Computed values

BEEF-vdW predicts that the neutral N vacancy (VN) (site 3 of 4) in GaIn₆ScN₈ (space group C2/m) (32-atom supercell, referenced to the pure elements) (remark: doubtful: it includes the strain energy of another functional's geometry) has an E_form of 1.70 eV.

PBEsol predicts that a neutral Ca interstitial in Ca3Ag2Al9 (space group C2/m) (28-atom cell, from the pure elements) has an E_form of 1.95 eV.

PBEsol predicts that the neutral Nb vacancy (VNb) (site 1 of 5) in MoNb₅C₃N₃ (space group P3m1) (48-atom supercell, referenced to the pure elements) has an E_form of 3.50 eV.

HSE06 gives the neutral As vacancy (VAs) (site 4 of 4) in AlGa₂As₂Sb (space group Pm) (24-atom supercell, referenced to the pure elements) (remark: doubtful: it includes the strain energy of another functional's geometry) an E_form of 3.78 eV.

r2SCAN predicts that the neutral Ag vacancy (VAg) in Cu₇Ag₂ (space group P3̄1m) (27-atom cell, Ag-rich growth conditions) has an E_form of 0.35 eV.

WC predicts that the neutral Sr vacancy (VSr) (12-fold site) in Sr₃P₂ (space group P3̄m1) (30-atom cell, P-rich growth conditions) (remark: doubtful: it includes the strain energy of another functional's geometry) has an E_form of 0.91 eV.

PET-OMat-S (machine-learned potential) predicts that neutral antisite Hf on the Ta sublattice (HfTa) in Nb₂Ta₂HfC₅ (space group C2/m) (30-atom supercell, referenced to the pure elements) has an E_form of -0.83 eV.

SevenNet-0 (machine-learned potential) gives the neutral Sn vacancy (VSn) (site 3 of 6) in Sn₆Ge₃Si (space group Cm) (30-atom supercell, referenced to the pure elements) an E_form of 0.57 eV.

TM gives the neutral Sn vacancy (VSn) in SnPdScLi (space group F4̄3m) (32-atom supercell, referenced to the pure elements) (remark: doubtful: it includes the strain energy of another functional's geometry) an E_form of 4.38 eV.

N12 predicts that a neutral Sc vacancy in Ba2ScFeO6 (space group Fm-3m) (40-atom cell, from the pure elements) (remark: not the ground state; doubtful: it includes the strain energy of another functional's geometry) has an E_form of 10.90 eV.

r2SCAN+D4+SOC gives the neutral S vacancy (VS) (site 2 of 4) in Zn₅Hg₂S₄Se₃ (space group Cm) (42-atom supercell, referenced to the pure elements) (remark: doubtful: it includes the strain energy of another functional's geometry) an E_form of 4.30 eV.

PBEsol gives a neutral In-on-Rh antisite in Rh2NiInB (space group P4/mmm) (30-atom cell, from the pure elements) an E_form of 2.98 eV.

PBEsol gives a neutral Pd interstitial in PtPd3Te8 (space group C2/m) (36-atom cell, from the pure elements) an E_form of 0.13 eV.

r2SCAN gives a neutral Se-on-S antisite (site 3 of 9) in a sheet of HfSn4S9Se (30-atom cell, from the pure elements) an E_form of 0.24 eV.

HSE06 gives a neutral O interstitial defect (Oᵢ) in WTa₃C₃ (space group R3m) (28-atom supercell, referenced to the pure elements) (remark: doubtful: it includes the strain energy of another functional's geometry) an E_form of -2.52 eV.

rVV10 predicts that the neutral Se vacancy (VSe) (site 1 of 10) in MoTa₄Se₁₀ (space group Cm) (45-atom supercell, referenced to the pure elements) (remark: doubtful: it relaxed to a cell whose proportions differ from the given one's by over 8%) has an E_form of 2.37 eV.